First-principles data

CoNiPtCu3 (P3m1), 2/2 superlattice / PBEsol / largest single-site spin moment (m_max): 1.719 μ_B
ScSbSeTe2, 2D sheet / PET-OMAD-S+D3(BJ) (machine-learned potential) / formation energy: -0.6 eV per atom
ordered Cd0.25Hg0.25Zn0.5Se (P3m1), 1/1 superlattice / Stillinger-Weber (force field) / bulk modulus: 60 GPa
Ta2TiWC2N2 (P3m1), 1 + 1 superlattice / PET-OMat-S (machine-learned potential) / volume per atom: 11 Å^3/atom
CoNiAl2 (P4/mmm) / PBEsol / volume per atom: 12 Å^3/atom
ScBiSe2Te, 2D sheet / HSE06 / computed band gap: 1.3 eV
Ge2SbBiSe5, sheet / HSE06 / computed minimum direct band gap: 1.087 eV
germanium carbide, 2D sheet, bilayer, one layer rotated by 180°, C directly above Ge / HSE06 / computed minimum direct band gap: 2.911 eV
Zn2SeS (P3m1), 2 + 2 superlattice / GW (G₀W₀@PBE) / computed band gap: 2.6 eV
MnS2, sheet, two layers, parallel, S over S / r2SCAN / magnetic moment: 1.0 μB per atom
AlGaB4N6 (Pm), 1 + 1 superlattice / r2SCAN / computed band gap: 3.4 eV
ordered InAs0.5P0.5 (P-4m2) / GFN1-xTB (tight binding) / volume per atom: 27 Å^3/atom